DFT results

According to PBE+D3(BJ), a nanosheet of α-titanium nitride iodide (2-layer) has a cleavage energy of 0.33 J m⁻².
According to GGA-PBEsol, a neutral Cd antisite on the Sn site in orthorhombic cadmium orthostannate (28-atom simulation cell) has an average outward movement of the atoms coordinating the defect site of 0.103 Å and a largest host-atom relaxation distance of 0.113 Å.
At the GGA-PBEsol level, the (101̄0) surface plane of NaSrP [P6̄2m, #189] (20.0 Å thick layer) shows an E_vac − E_CBM of 2.09 eV.
At the GGA-PBE level, RuAl₂ [P4/mmm, #123] shows a DOS within ~0.4 eV of E_F of 0.365 states/eV per atom.
According to rSCAN, the (11-20) surface of Pb4SnTe5 [R-3m] (9.1 Å film) has an E_vac − E_CBM of 3.86 eV.
At the GGA-PBEsol level, the (11-20) surface of Pb2SSe [R-3m] (8.6 Å film) shows an E_vac − E_CBM of 3.51 eV.
According to GGA-PBE, the (112̄0) surface plane of InB₃P₂Sb₂ [R3m, #160] (3.7 Å thick layer) has a γ_surf of 0.43 J m⁻².
At the GGA-PBEsol level, the (001) surface plane of PdPtTe₂ [C2/m, #12] (20.3 Å thick layer) (remark: doubtful: it includes the strain energy of another functional's geometry) shows a γ_surf of 0.86 J m⁻².
According to GGA-PBEsol, a neutral C monovacancy (site 1 of 5) in Al₄HfZrC₅ [R3m, #160] (vs. pure elements, 33 atoms/cell) has a formation energy E_f of 0.93 eV.
At the HSE06@PBE level, Ge substituting for Si (site 2 of 3) in ordered Sn₀.₂₅Si₀.₇₅C [P3m1, #156] (1/12 substitution) shows a theoretical width of the largest electronic gap close to E_F of 1.997 eV and a theoretical energy gap between occupied and unoccupied states of 1.997 eV.
At the r2SCAN+D3(BJ) level, the (10-11) surface of Ba2N [R-3m] (10.1 Å film) shows an electron work function of 2.05 eV.
At the MEAM (force field) level, the (0001) surface of hcp Ni [P63/mmc] (10.0 Å film) shows a γ_surf of 1.55 J m⁻². Measurements on Ni (Fm-3m) find a mean surface energy of 2.28 J/m² (crystal-vapor).
According to LDA, a nanosheet of α-mercury(II) iodide [P4₂/nmc, #137] (2-layer) has an E_vac − E_CBM of 4.44 eV.
According to GGA-PBE, a neutral W-on-Nb antisite in NbW2 [I4/mmm] (under -1.6% of biaxial strain in the (001) plane, 27-atom cell) has a DOS within ~0.4 eV of E_F of 0.423 states/eV per atom.
According to vdW-DF-cx, the (110) surface plane of B2 NiMn (10.3 Å thick layer) has an electron work function of 4.42 eV.
According to WC, a (0001) surface slab of titanium (thickness ~9 Å, Ag replacing the outermost Ti atoms) has a DOS within ~0.2 eV of E_F of 1.081 states/eV per atom.